NiFe (space group P-6m2), (11-20) surface, 6.2 Å film by DFT (PBE) => DOS within ~0.2 eV of E<sub>F</sub> 1.010 states/eV per atom, highest spin magnetic moment among all atomic sites 3.075 μB
AlCu (10-11) (space group R-3m), 4.8 Å thick film by DFT (r2SCAN) (remark: doubtful) => DOS within ~0.2 eV of E<sub>F</sub> 0.455 states/eV per atom
NbMo<sub>2</sub> (space group P-3m1) by DFT (r2SCAN) => DOS within ~0.2 eV of E<sub>F</sub> 0.510 states/eV per atom
CoP (space group Pnma), (100) surface, 5.0 Å film by DFT-LDA => DOS within ~0.2 eV of E<sub>F</sub> 0.857 states/eV per atom
IrInBi (110) (space group F-43m), 11.4 Å thick film by PW91 => DOS within ~0.2 eV of E<sub>F</sub> 0.543 states/eV per atom
dhcp aluminum (0001), 7.1 Å thick film by DFT-LDA => DOS within ~0.2 eV of E<sub>F</sub> 0.391 states/eV per atom
Mo (molybdenum), (001) slab, 7.9 Å thick film by DFT-LDA => DOS within ~0.2 eV of E<sub>F</sub> 1.420 states/eV per atom
fluorite-type cobalt disilicide (110) (space group Fm-3m), 9.4 Å thick film by DFT (PBE) => DOS within ~0.2 eV of E<sub>F</sub> 0.562 states/eV per atom
SrPd<sub>2</sub>BiP (110) (space group I4mm), 8.9 Å thick film by DFT-LDA (remark: doubtful: the cells may differ in a second way, such as a distortion that only some of them made, so their differences needn't come from the stated change) => DOS within ~0.2 eV of E<sub>F</sub> 0.379 states/eV per atom
Cu (copper) by DFT (PBE) => DOS within ~0.2 eV of E<sub>F</sub> 0.283 states/eV per atom, average electron speed at the Fermi level 11.79 10⁵ m/s
AgTlSe2 (space group R3m) by PBEsol+D3(BJ) => DOS within ~0.2 eV of E<sub>F</sub> 0.287 states/eV per atom, average electron speed at the Fermi level 3.375 10⁵ m/s
TaMoGe2Si2, film with its surfaces parallel to the (100) planes, around 8 Å in thickness, indices relative to the ordered structure's axes, outermost Ge exchanged for C by DFT (PBE) => DOS within ~0.2 eV of E<sub>F</sub> 0.510 states/eV per atom
Cd<sub>2</sub>Al<sub>5</sub> (space group I4/mmm) by PW91 => DOS within ~0.2 eV of E<sub>F</sub> 0.368 states/eV per atom
PdNiInSb (100) (space group Pmn2<sub>1</sub>), 7.3 Å thick film by r2SCAN+rVV10 => DOS within ~0.2 eV of E<sub>F</sub> 0.416 states/eV per atom
B2 ScAg (space group Pm-3m) by DFT-LDA => DOS within ~0.2 eV of E<sub>F</sub> 0.876 states/eV per atom, average electron speed at the Fermi level 4.270 10⁵ m/s
Ti (space group Fm-3m), (110) surface, 22.9 Å film by DFT (PBEsol) => DOS within ~0.2 eV of E<sub>F</sub> 1.622 states/eV per atom
MoW<sub>5</sub> (space group Cmmm) by DFT (PBE) => DOS within ~0.2 eV of E<sub>F</sub> 0.491 states/eV per atom
Ta<sub>2</sub>NbC<sub>3</sub> (001) (space group Immm), 9.4 Å thick film by DFT (PBE) => DOS within ~0.2 eV of E<sub>F</sub> 0.405 states/eV per atom
HfTi<sub>2</sub>N<sub>3</sub> (110) (space group I4/mmm), 8.7 Å thick film by DFT (PBE) => DOS within ~0.2 eV of E<sub>F</sub> 0.485 states/eV per atom
B<sub>2</sub>CTe (space group R3m) by optB86b-vdW => DOS within ~0.2 eV of E<sub>F</sub> 0.218 states/eV per atom, average electron speed at the Fermi level 7.071 10⁵ m/s
HfTa2C3, (001) film, about 10 Å thick ({110} on the underlying cubic axes), with Nb for the outermost Ta by DFT (PBE) => DOS within ~0.2 eV of E<sub>F</sub> 0.359 states/eV per atom
MgAg<sub>3</sub> (100) (space group I4/mmm), 6.1 Å thick film by DFT (PBEsol) => DOS within ~0.2 eV of E<sub>F</sub> 0.324 states/eV per atom
MoAl12 (space group Im-3), (001) surface, 7.6 Å film by DFT (PBE) => DOS within ~0.2 eV of E<sub>F</sub> 0.405 states/eV per atom
hexagonal Ti<sub>3</sub>Sn by DFT (PBE) => DOS within ~0.2 eV of E<sub>F</sub> 1.032 states/eV per atom
PdTeSe (010) (space group C2/m), 5.9 Å thick film by DFT (PBE) (remark: doubtful) => DOS within ~0.2 eV of E<sub>F</sub> 0.354 states/eV per atom
L12 AuCu3 (space group Pm-3m), (111) surface, 8.6 Å film by DFT (PBE) => DOS within ~0.2 eV of E<sub>F</sub> 0.300 states/eV per atom
TaNbSe2Te2 (space group Cm) by PBE+D3(BJ) => DOS within ~0.2 eV of E<sub>F</sub> 0.779 states/eV per atom
BaPbSO<sub>6</sub> (space group F-43m) by DFT (r2SCAN) => DOS within ~0.2 eV of E<sub>F</sub> 1.319 states/eV per atom
WPb<sub>2</sub> (0001) (space group P6<sub>2</sub>22), 10.2 Å thick film by DFT-LDA => DOS within ~0.2 eV of E<sub>F</sub> 0.894 states/eV per atom
NbSiAs, (100) film, about 10 Å thick, with Sn for the outermost As by WC => DOS within ~0.2 eV of E<sub>F</sub> 0.508 states/eV per atom
LaRhSi<sub>3</sub> (100) (space group I4mm), 12.7 Å thick film by DFT (PBEsol) => DOS within ~0.2 eV of E<sub>F</sub> 0.372 states/eV per atom
HfTiC2 (space group P4/mmm) by WC => DOS within ~0.2 eV of E<sub>F</sub> 0.152 states/eV per atom, average electron speed at the Fermi level 5.257 10⁵ m/s